Simulation summary

With ωB97X-D3(BJ), we obtain for gaseous SnCl3I (name: trichloroiodotin) a zero-point vibrational energy of 0.122 eV, a min. harmonic vib. freq. of 78 1/cm and a highest harmonic frequency of 414 1/cm. Calculations on a self-supporting film (orientation (111), thickness 1 nm) of Co in #225 (5 atomic layers) with DFT (PBEsol) (remark: this method missed its lab check on elements' work functions) yield a workfunction ϕ of 5.17 eV. Calculations on the reaction AsH3(g) → AsH2* + H* (dissociative adsorption) at the two atoms of one dimer (bare Si and bare Si) on clean Si(001)-2×1, strained by +1.5% in its plane (2.44 nm² cell) with transition-state theory on r2SCAN+rVV10 (remark: this method missed its lab check on barriers) yield a base-10 logarithm of the per-site rate (s⁻¹, per free site) of barrier crossing from the gas at 1 Torr and 800 °C of 4.4, a base-10 logarithm of the per-site rate (s⁻¹, per free site) of barrier crossing from the gas at 1 Torr and 1000 °C of 4.2, a log10 k (s⁻¹) for barrier crossing from the adsorbed state, 400 °C of 9.0, a log10 k (s⁻¹) for barrier crossing from the adsorbed state, 600 °C of 9.9, a log10 k (s⁻¹) for barrier crossing from the adsorbed state, 800 °C of 10.4 and a log10 k (s⁻¹) for barrier crossing from the adsorbed state, 1000 °C of 10.8. With ωB97M-V//r2SCAN+rVV10 with a CCSD(T) cluster correction, we obtain for the reaction SiCl2(g) + CH3* → CH2(SiHCl2)* (insertion in a surface bond) at a surface C atom on 4H-polytype SiC(000-1) otherwise covered by H (a neighbouring C bears H, 0.98 nm² cell) (remark: not checked against measurements) an activation barrier relative to the adsorbed state of 1.97 eV, a transition state energy with respect to the isolated reactants of 1.69 eV, a reverse reaction barrier of 3.25 eV and an overall barrier height, largest energy difference between any state and a later, higher one of 1.97 eV. With r2SCAN+rVV10, we obtain for vacancy-compensated Ca-doped Pca2₁ Hf0.5Zr0.5O2, Ca on 3.12% of cation sites and vacancies on 1.56% of O sites ((111) film at +1% biaxial strain, one quasi-random Zr16Hf15CaO63 cell, single domain, axis 1 the long one and 3 along the polarization as counted from fluorite) (remark: not checked against measurements) a d33,f along the film normal of -1.31 pm/V. Calculations on a surface O atom (bonded to H and Si, and to Al of the adsorbate; 0.1 Å above the adsorbate-free surface's top heavy atom) beside intact adsorbed AlMe2(OiPr) on α-cristobalite SiO2(101) surface with 4.9 single silanol groups per nm² (coverage 0.61 per nm²) with HSE06 ΔSCF on r2SCAN+rVV10 geometries (remark: its lab check passed, but had no case like this) yield an O 1s core ionization energy (relative to the vacuum level of the surface with no adsorbate, calibrated using one experimental peak) of 539.91 eV and an O 1s relative binding energy (substrate line set to zero) of 1.96 eV. With r2SCAN + harmonic transition-state theory, we obtain for an O vacancy near the interface of La-doped HfO2/SiO2 on Si(001) (0.2 Å into the amorphous HfO2 from interface 2, the first interface of SiO2 with HfO2, total charge 0, reaction: the O vacancy + H2 → 2 H on its cations) (remark: one path at one site in one model; the bonds that change differ from those named; only H's modes are counted; no tunnelling; not checked against measurements) a forward-rate isotope ratio, H over D, at T = 125 °C of 3.5, a forward-rate isotope ratio, H over D, at T = 400 °C of 2.4, a k_H/k_D for the reverse reaction at 125 °C of 3.1 and a k_H/k_D for the reverse reaction at 400 °C of 2.0. Calculations on the gas-phase reaction MoOCl4 + H2O → MoOCl3(OH) + HCl with PBE0-D3(BJ) (remark: not checked against measurements) yield a molar enthalpy of reaction, Δ_rH_m, at 298 K of 11.1 kJ/mol and a ΔrS(298 K, 1 bar) of 9 J/(mol K).